## gas-phase dissociative electron attachment e⁻ + InH(NEtMe) → InH⁻ + NEtMe
CCSD(T)//ωB97X-D3(BJ) results
remark: not checked against measurements
thermochemical threshold energy at 0 K: 0.82 eV

## the gas-phase dissociative ionization e⁻ + RuO(OH) → Ru(OH) + O⁺ + 2 e⁻
B2GP-PLYP-D3(BJ)//ωB97X-D3(BJ) results
remark: not checked against measurements; a ground state's spin is unsure
thermochemical threshold energy at 0 K: 19.18 eV

## dipolar dissociation (DD) channel e⁻ + RuO4 → O⁻ + [RuO3]⁺ + e⁻ (gas phase)
ωB97M-V//ωB97X-D3(BJ) results
remark: not checked against measurements; unsure, as CCSD(T) disagrees; the double hybrid and the other functionals disagree
thermochemical threshold energy at 0 K: 12.91 eV

## gas-phase dissociative ionization e⁻ + PGMEA → CH3CHOC(O)CH3 + CH2OMe⁺ + 2 e⁻, parent molecule: 1-methoxy-2-propyl acetate
PBE0-D3(BJ)//ωB97X-D3(BJ) results
thermochemical threshold energy at 0 K: 10.48 eV

## the gas-phase ion-pair formation e⁻ + AlCl2(OiPr) → AlCl2⁻ + OiPr⁺ (rearranged) + e⁻
PBE0-D3(BJ)//ωB97X-D3(BJ) results
remark: not checked against measurements
thermochemical threshold energy at 0 K: 8.06 eV

## gas-phase dissociative ionization e⁻ + ZnMe(NEtMe) → Zn(NEtMe) + CH3⁺ + 2 e⁻
r2SCAN-D4//ωB97X-D3(BJ) results
remark: not checked against measurements
thermochemical threshold energy at 0 K: 13.20 eV

## the gas-phase dissociative electron attachment e⁻ + SiH2(PH3) → SiH2⁻ + PH3
PBE0-D3(BJ)//ωB97X-D3(BJ) results
remark: not checked against measurements
thermochemical threshold energy at 0 K: -0.02 eV

## gas-phase ion-pair formation e⁻ + BCl2(OEt) → BCl2⁻ + OEt⁺ (rearranged) + e⁻
ωB97M-V//ωB97X-D3(BJ) results
remark: not checked against measurements
thermochemical threshold energy at 0 K: 10.70 eV

## dissociative electron attachment to gas-phase IrOF yielding IrF⁻ + O
ωB97M-V//ωB97X-D3(BJ) results
remark: not checked against measurements
thermochemical threshold energy at 0 K: 3.89 eV

## gas-phase dissociative electron attachment e⁻ + Ir(EtCp)2 → Ir(EtCp) + EtCp⁻
r2SCAN-D4//ωB97X-D3(BJ) results
remark: not checked against measurements
thermochemical threshold energy at 0 K: 2.84 eV

## ion-pair process e⁻ + NbF5(AsH3) → [NbF5]⁻ + [AsH3]⁺ + e⁻ (gas phase)
r2SCAN-D4//ωB97X-D3(BJ) results
remark: not checked against measurements
thermochemical threshold energy at 0 K: 8.53 eV

## the gas-phase ion-pair formation e⁻ + ZrCl → Zr⁺ + Cl⁻ + e⁻
PBE0-D3(BJ)//ωB97X-D3(BJ) results
remark: not checked against measurements; a ground state's spin is unsure; an atom's spin-orbit lowering may be too small
thermochemical threshold energy at 0 K: 7.81 eV

## gas-phase dissociative ionization e⁻ + Ti(CF3)(OMe)3 → Ti(OMe)3 + CF3⁺ + 2 e⁻
r2SCAN-D4//ωB97X-D3(BJ) results
remark: not checked against measurements
thermochemical threshold energy at 0 K: 11.78 eV

## gas-phase dissociative ionization e⁻ + SeCl(SMe) → SeCl + SMe⁺ + 2 e⁻
r2SCAN-D4//ωB97X-D3(BJ) results
remark: not checked against measurements
thermochemical threshold energy at 0 K: 11.53 eV

## gas-phase dissociative electron attachment e⁻ + La(iPr-fmd)2 → La(iPr-fmd) + iPr-fmd⁻, iPr-fmd: N,N'-diisopropylformamidinato
PBE0-D3(BJ)//ωB97X-D3(BJ) results
remark: not checked against measurements; a ground state's spin is unsure
thermochemical threshold energy at 0 K: 2.92 eV

## the gas-phase dissociative electron attachment e⁻ + SiH2(vinyl) → SiH2⁻ + C2H3
B2GP-PLYP-D3(BJ)//ωB97X-D3(BJ) results
remark: not checked against measurements
thermochemical threshold energy at 0 K: 2.22 eV